Computed values

PBEsol+DMFT at 600 K run on YTiO3 (R-3, No. 148), double counting: following, bands: pbesol, kelvin: 600 finished: share of one kind of magnetic ion in the states at the poorer edge of the gap by DMFT = 83 %